Simulation summary

At the DFT-r2SCAN level, BaCa in P4/mmm shows a calculated band-gap energy of 0.00 eV.
According to DFT-r2SCAN, a ZrIr(112) slab in Pmma has a work function of 4.12 eV.
According to r2SCAN+rVV10, Sc2Ni3ZnSb3 in Imm2 has an average energy of a set of vacancies of 1.85 eV.
According to r2SCAN+rVV10, Sr2CaGeI2 in C2/m has a magnetization M of 0.00 μ_B/atom.
At the HSE06 without dispersion (on r2SCAN+rVV10's structures) level, ZnNiP2S6 in P2_1 (scheme: MBD-FI, parts: layers) shows an exfoliation energy (HSE06, no vdW correction) of -2.6 meV Å⁻².
At the r2SCAN, against HSE06's band edges level, the point defect H_i in Ba3Co(CN)3 in P6_3/m shows a donor ionization energy of 0.49 eV, a distance of the deepest charge transition level from the closer band edge of 0.49 eV, an acceptor level above the VBM of 0.69 eV and a H⁺ interstitial formation energy at the valence band edge of -0.08 eV.
According to DFT-r2SCAN, TaNb38O40 in P1 has a formation energy per atom of -2.22 eV atom⁻¹.
At the DFT-r2SCAN level, RuPtZn6 in Fm-3m shows a magnetization M of 0.00 μ_B/atom.